DFT results

orthorhombic In2Pt8P [Cmmm], Ge(In), substituted fraction x = 1/6 by vdW-DF2 => near-Fermi-level density of states (DOS, window half-width ≈ 0.4 eV) 0.417 states/eV per atom
tetragonal Pt7MnSi2(100) slab [I4/mmm], 3.9 Å thick by r2SCAN+rVV10 (remark: not the ground state; doubtful: it includes the strain energy of another functional's geometry) => surface energy 2.22 J/m^2
TaMo3C4 [Pm-3m] by PBEsol => average volume per atom 10.3 Å^3/atom
tetragonal Pd2Pt9Ti [P4/mmm], Ni(Pd), substituted fraction x = 1/4 by r2SCAN+rVV10 => substitutional energy 0.00 eV
rhombohedral BaO2F [R3m], F(i)^{×}, simulation box of 32 atoms by MS-B86bl => near-Fermi-level density of states (DOS, window half-width ≈ 0.4 eV) 0.737 states/eV per atom
tetragonal Pt2MnZr(100) slab [I-4m2], 5.9 Å thick by HSE06 => near-Fermi-level density of states (DOS, window half-width ≈ 0.2 eV) 0.524 states/eV per atom, near-EF spin polarization -2.48 %, highest spin magnetic moment among all atomic sites 4.410 Bohr magnetons
rhombohedral Zn2PdBa [R3m], Ga(Zn) (site 2 of 2), substituted fraction x = 1/16 by MACE-MPA-0 (machine-learned potential) => substitutional energy -0.27 eV
orthorhombic MoTa3(010) slab [Immm], 4.6 Å thick by TASK => E_vac − EF 4.37 eV